ordered K₁.₅Rb₁.₅Bi (P6̄m2)
functional: DFT (PBEsol)
electronic density of states near the Fermi level (within about 0.2 eV): 0.060 states/eV per atom

pyrite-type PtP2 (Pa-3)
functional: DFT (PBEsol)
remark: doubtful
average electron effective mass: 0.24 mₑ

ordered CdS₀.₂₅Se₀.₅Te₀.₂₅ (Pmm2)
functional: Stillinger-Weber (force field)
remark: without LO-TO splitting
highest phonon wavenumber at q = 0 (without LO–TO splitting): 364 cm-1

InS (Fm-3m)
functional: DFT (PBEsol)
incompressibility: 68 GPa

V2InC (P63/mmc)
functional: DFT (PBE)
density: 7.067 g/cc
⟨dNN⟩: 2.259 Å
a: 3.022 Å
c-axis lattice parameter: 13.59 Å
⟨dNN⟩ (V site, 3-fold coordination): 2.036 Å

TiMoCN (P3m1)
functional: DFT (PBEsol)
average volume per atom: 10.0 Å3/atom

ordered PtReS₃.₅Se₀.₅ (P3m1)
functional: DFT (PBE)
calculated band gap Eg: 0.00 eV

CsPbCl₃ (R3m)
functional: r²SCAN+rVV10
calculated band gap Eg: 2.33 eV

NbRu₄MoC₆ (P6̄m2)
functional: MACE-MPA-0 (machine-learned potential)
average volume per atom: 10.1 Å3/atom

V₃NiO₄F₄ (Ama2)
functional: PBE+U
net magnetic moment μ: 0.08 μ_B/atom

Hf₄Zr₂CP₅ (Cm)
functional: DFT (PBE)
formation energy per atom: -1.27 eV per atom

ZnO (F-43m), -1.5% biaxial strain in the (111) plane
functional: DFT (PBE)
a: 4.585 Å
density: 5.609 g/cc
⟨dNN⟩: 1.985 Å
shortest center-to-vertex distance in the O coordination polyhedron: 1.985 Å
maximum first-shell O–neighbour separation r_max: 1.988 Å
perpendicular strain ε⊥ along the (111) normal: 1.212 %
observed: unstrained ZnO (zinc-blende, F-43m): a = 4.47 Å; unstrained ZnO (zincite, P63mc): density = 5.606 g/cm³

Ge5Si (Imm2), +0.75% biaxial strain in the (001) plane
functional: DFT (r2SCAN)
average volume per atom: 22.5 Å3/atom

ilmenite-type MgTiO₃
functional: DFT (PBE)
ε(0): 19.8
observed: static permittivity = 17

Nb₂CAs (Pmc2₁), at 4.5 GPa
functional: DFT-LDA
electronic density of states near the Fermi level (within about 0.2 eV): 0.440 states/eV per atom

VNiF (R3m)
functional: DFT (PBE)
average volume per atom: 11.6 Å3/atom

RuCuAl₂ (P4/mmm), -3% biaxial strain in the (100) plane, other dimensions held
functional: PET-OMat-S (machine-learned potential)
remark: without LO-TO splitting
highest phonon wavenumber at q = 0 (without LO–TO splitting): 456 cm-1

ordered In₀.₅Al₀.₂₅Ga₀.₂₅As (Pm)
functional: DFT (PBEsol)
a: 7.166 Å
lattice parameter b: 4.142 Å
c-axis lattice parameter: 20.45 Å
density: 5.139 g/cc
⟨dNN⟩: 2.495 Å
lattice angle β of the conventional cell: 90.00 °

β-GaS (P63/mmc), -1.6% biaxial strain in the (0001) plane
functional: HSE06@PBE
calculated band gap Eg: 2.37 eV
observed: unstrained GaS (P63/mmc): band gap = 2.5 eV

GePb₃ (P4̄m2), at 2 GPa
functional: PET-OMAD-S (machine-learned potential)
average volume per atom: 34.6 Å3/atom

W3MoS8 (Pmm2)
functional: rev-vdW-DF2
average volume per atom: 17.9 Å3/atom

Cd₅ZnS₆ (P3m1), +0.5% biaxial strain in the (0001) plane
functional: hybrid DFT (HSE06)
calculated band gap Eg: 2.36 eV

B27 TiSi, +1.5% uniaxial strain along [010]
functional: DFT (PBE)
electronic density of states near the Fermi level (within about 0.2 eV): 0.304 states/eV per atom
strain energy Es: 2.101 meV per atom
uniaxial stress (tension positive): 3.091 GPa

LiYF₄ (R3̄m)
functional: PET-MAD-S 1.6 (machine-learned potential)
incompressibility: 56 GPa
observed: LiYF4 (I41/a): bulk modulus = 81 GPa